| formula | symmetry | case | method | remark | result |
|---|---|---|---|---|---|
| Ta2O5 (amorphous) | - | reaction Ta-O + H2S → Ta-SH + H-O of one molecule with one Ta-O bond, at one 2.01 Å bond picked for a low transition state, with the attacked Ta bonded to 5 O, and the leaving O to 3 Ta at angles of 100° and 141° to the bond | rev-vdW-DF2 on r²SCAN+rVV10 geometries | the same calculation in r2SCAN+rVV10 missed its lab check on reaction energies; a learned potential made the glass; the search is unsure in glasses with a metal; the attacked bond doesn't fully break; the product is barely a minimum | E(product) − E(empty glass) − E(free molecule) 0.80 eV |
| polar orthorhombic (Pca21) Hf0.25Zr0.75O2 with Sr on 3.12% of the cation sites and compensating vacancies on 1.56% of the O sites | - | stress-free, one quasi-random Zr24Hf7SrO63 cell, uniform polarization reversal with the polar and spacer layers swapping roles | r²SCAN | the same calculation in r2SCAN+rVV10 missed its lab check; real films switch at far lower fields | homogeneous-switching coercive field from the path's steepest slope, forward 10.1 MV/cm; homogeneous-switching coercive field from the path's steepest slope, backward 8.9 MV/cm |
| aqueous-phase hydrolysis of the In-O linkage by water in the In(OH)2(H2O)-OIn(OH)2(H2O) cluster representing In2O3 | - | 3 further explicit waters, in pure water, hydrolysis | r²SCAN-D4/SMD//B3LYP-D4 | this method missed its lab check; the metal has fewer neighbors than in many solids, so may react far more easily than its film; the metal may hold too few waters; ωB97M-V's barriers on metals are below measured ones; forms with a further bridge, which can be much lower, were left out | Gibbs free energy barrier at 25 °C (largest rise from the reactants or any preceding minimum) 28.3 kJ mol⁻¹; log10 of the per-bond transition state theory rate in s⁻¹ at 25 °C in pure H2O 7.8 |
| wurtzite GaN | P63mc | F on N's site next to Mn on Ga's site, charge +2, spin 2, about Cs symmetry, nucleus: Mn with 3 N at 1.90 to 1.92 Å and 1 F at 2.29 Å, part of the defect and with the most spin | r²SCAN on HSE06 geometries | not checked against measurements | manganese-55 quadrupolar coupling constant -82.7 MHz |
| reaction Mo(CH2CHCH2)Cp(CO)2* + H* → Mo(CH2CHCH2)(CO)2* + CpH* on Mo(321) precovered with 10.8 H per nm² | - | 1.67 nm² cell | harmonic transition-state theory on r²SCAN+rVV10//rev-vdW-DF2 | the same calculation in rev-vdW-DF2 missed its lab check on clean surfaces' barriers; an adsorbate's ring lies on the surface, and has nearly left its metal; the barrier may be too high, as the path starts above the reactants' lowest state; a lower path, on which other bonds change too, may exist; the barrier may be too low, as DFT didn't follow the whole path; DFT didn't follow the whole path; may be too fast, as any rise to the separated fragments isn't counted | log10 of the forward reaction rate per site in s⁻¹ at unit coverages and 200 °C -9.6; log10 of the forward reaction rate per site in s⁻¹ at unit coverages and 300 °C -5.4; log10 of the forward reaction rate per site in s⁻¹ at unit coverages and 400 °C -2.5 |
| B1 N1 | No. 194 | layered hexagonal structure, in tension along [2-1-10], other stresses relaxed | r²SCAN+rVV10 | past the first instability in r2SCAN+rVV10 | smallest boron–nitrogen separation at maximum stress between atoms that were neighbours at zero strain 1.38 Å; longest B-N distance at maximum stress among pairs that are neighbours in the undeformed lattice 1.85 Å |
| dissociation of adsorbed SiH2I2 into SiH2I* and I* on the Ru/Si-terminated (110) surface of CsCl-type RuSi at a F precoverage of 12.3 nm⁻² | - | 0.97 nm² cell | harmonic transition-state theory on rev-vdW-DF2 | this method missed its lab check on clean surfaces' barriers; the surface itself rearranges; the layer rearranges into a lower form than its reference; an adsorbed state may be short-lived; it may split as it lands; the layer has a lower arrangement that the search missed; counts from the reactant's rearranged layer; the top may be too high, as its layer is in a higher form than the reactant's; may include a further rebuilding of the surface; only an estimate, as no saddle converged; further bonds break past the saddle | log10 of the forward rate constant in s⁻¹ at 200 °C -4.3; log10 of the forward rate constant in s⁻¹ at 300 °C -1.6; log10 of the forward rate constant in s⁻¹ at 400 °C 0.4 |
| a free-standing (111) film of 6 cation layers cut from monoclinic (P21/c) HfO2 | - | bare, doped with 1 Ti for Hf per 49 Å² cell, dopants in the second cation layer | LDA on r²SCAN+rVV10 geometries | not checked against measurements | ΔE_sol (host + rutile TiO2 → doped host + monoclinic HfO2) 0.122 eV per Ti; ΔE_vac(doped) − ΔE_vac(undoped) with ΔE_vac taken as dopant-side face minus far face 0.11 eV |
| N2 O1 Si2 | No. 36 | aluminum-phosphorus pair (AlSi–PSi), charge -1, spin 1/2, about C1 symmetry, nucleus: Si with 1 O at 1.62 Å and 3 N at 1.71 to 1.73 Å, 2.98 Å from the atom with the most spin | PBEsol on HSE06 geometries | this charge is never the stable one; the isotropic part lacks core polarization | isotropic HFCC of ²⁹Si -20.0 MHz; axial component b of the ²⁹Si hyperfine tensor (A∥ = a + 2b) -1.40 MHz |
| Al3 Ir1 | No. 194 | Na3As-type structure, in tension along [2-1-10], other stresses relaxed | RPBE | not checked against measurements; in r2SCAN an instability sets in before the peak | nominal tensile strain at the stress maximum 25 % |
| a-In-Ga-O (cation ratio In:Ga = 1:2) | - | In atom (bonded to 6 O; 3.77 Å from the defect) at an O vacancy (charge +2; the missing O was bonded to 1 In and 2 Ga; nearest metals Ga at 1.7 Å, Ga at 2.0 Å, In at 2.5 Å, Ga at 3.0 Å and Ga at 3.0 Å) | HSE06 on r²SCAN geometries | such values missed their lab check, which had only other elements; a learned potential made the glass | ¹¹⁵In NQCC (C_Q) -173 MHz |
| exchange reaction SiH3I(g) + AlH3(g) → SiH4(g) + AlH2I(g) | - | - | transition-state theory with Eckart tunneling on r²SCAN-D4//ωB97X-D3(BJ) | not checked against measurements | log10(k∞/cm³ molecule⁻¹ s⁻¹) at 100 °C -12.1; log10(k∞/cm³ molecule⁻¹ s⁻¹) at 200 °C -12.2; log10(k∞/cm³ molecule⁻¹ s⁻¹) at 300 °C -12.2; log10(k∞/cm³ molecule⁻¹ s⁻¹) at 400 °C -12.2 |
| amorphous In-Ga-Zn oxide (In:Ga:Zn = 1:3:6) | - | O atom (bonded to 1 Ga and 2 Zn at 1.77 to 1.93 Å), defect-free, quenched sample 6 | r²SCAN with semicore states | such values missed their lab check; a learned potential made the glass | ¹⁷O C_Q 4.54 MHz |
| reaction MoH(Cp)* → Mo(Cp)* + H* on Si-terminated Mo5Si3(110) | - | - | RPBE//rev-vdW-DF2 | - | activation energy (Ea) relative to the adsorbed reactant state 0.08 eV |
| F atom adsorbed on the Al/Ru-terminated (110) surface of RuAl | - | - | optB88-vdW//rev-vdW-DF2 | the same calculation in rev-vdW-DF2 missed its lab check | surface binding energy of the adsorbate, Eb (negative if bound) -4.78 eV; ΔEf [HF(g)/H2(g) reference] -0.98 eV |
| CdCl2 layer stacked antiparallel on GaSe and sliding from the AbbA BaC to the AbbA CbA configuration | - | sites lettered from the bottom, anions in capitals, strained to a common lattice | optB86b-vdW | not checked against measurements; sensitive to the choice of valence shells | interlayer binding energy (in AbbA CbA stacking) 16.89 meV/Å²; sliding barrier out of AbbA CbA stacking 14.02 meV per unit cell; sliding barrier per area (out of AbbA CbA stacking) 1.129 meV/Å²; sliding barrier out of AbbA BaC stacking 12.70 meV per unit cell; peak interlayer shear stress (out of AbbA CbA stacking) 259 MPa |
| amorphous In-Ga-Zn oxide (In:Ga:Zn = 2:1:3) | - | O atom (bonded to 1 In, 1 Ga and 2 Zn; 2.65 Å from the defect) at an O vacancy holding one H (charge -1; as H on metal; the missing O was bonded to 1 In and 3 Zn; nearest metals In at 1.6 Å, Zn at 2.0 Å, Zn at 2.0 Å, Zn at 2.2 Å and Zn at 3.1 Å) | r²SCAN | not checked against measurements; a learned potential made the glass; it may ionize in a larger cell; metals trap two of the electrons, and in HSE06 such forms are almost never as stable as charge +1; without the cell's charged background, about 0.2 eV higher per unit of positive charge; with the core hole its sign may differ | initial-state O 1s binding energy relative to the average for oxygen in the defect-free film -0.07 eV; initial-state chemical shift of the O 1s XPS binding energy from the same atom's defect-free value -0.18 eV |
| Ag(111) (clean surface) | - | ordered monolayer of the phosphonic acid C11H26NO3P (R-PO(OH)2 → RPO3H* + ½ H2, R = 11-aminoundecyl), 4.63 molecules per nm², 1 per cell | rev-vdW-DF2 | - | total number of gauche linkages in the tails 0 per cell; mean count of surface attachment bonds 3 per molecule; mean d(O_mol–Ag_surf) 2.40 Å |
| diamond(100)-(2×1), with one F on each dimer atom | - | etch step H(g) → H (on its neighbour C), with the surface's C-C parted (the first reaction of H• near the C-C back bond of (*C)2(*CF)CF), 1.01 nm² cell | ωB97M-V//r²SCAN+rVV10 | not checked against measurements | binding energy of the reactant on the surface before reaction (negative if bound) 0.01 eV; ΔE from the separated reactants to the product 0.72 eV |
| amorphous LaAlO3 | - | reaction La-O + H2 → La-H + H-O of one molecule with one La-O bond, at one 2.68 Å bond picked as typical, with the attacked La bonded to 6 O, and the leaving O to 1 Al and 3 La at angles of 92°, 100° and 141° to the bond | r²SCAN on r²SCAN+rVV10 geometries | not checked against measurements; a learned potential made the glass; other bonds change too; the search is unsure in glasses with a metal | encounter complex energy relative to the infinitely separated molecule and glass 0.99 eV |
| F-decorated V_O near the interface between Al2O3 and Al0.25Ga0.75N(0001) | - | 1.1 Å into the amorphous Al2O3 from interface 2, the N face, (000-1), of Al0.25Ga0.75N against Al2O3 | r²SCAN | one site in one model; a nearby site is lower; a lower state of another sort isn't counted; a lower structure may be missing; not checked against measurements | EB for F relative to F_i 5.2 Å into a-Al2O3 (EF at Al0.25Ga0.75N VBM, EB > 0 bound) 3.46 eV |
| Mo1 N1 | No. 62 | iridium at an interstitial site (Ir_i) | r²SCAN | - | partial charge on iridium from Bader analysis 0.16 e; atomic magnetic moment of iridium 0 Bohr magnetons; relaxation volume 22.7 Å3; nearest Ir–N separation 1.91 Å; nearest Ir–Mo separation 2.45 Å |
| monoclinic HfO2 | P21/c | Cu on Hf's site, charge -2, 1 unpaired electron, Cu relaxed off the site | PBEsol (partly with r²SCAN force constants) + T-matrix | not checked against measurements; the defect's scattering is probably a little low; a charged defect's resonance can depend on the cell's size; leaves out scattering by the defect's spin or reorientation; the host's anharmonic force constants fit less well than usual | lowest resonance frequency in phonon scattering from the phase shifts, including broad resonances 3.0 THz |
| *CH3OH → *CH3O + *H over Rh(100) | - | - | rev-vdW-DF2 | this method missed its lab check | activation energy (Ea) relative to the adsorbed reactant state 0.46 eV; ETS relative to the gas-phase reactant -0.20 eV |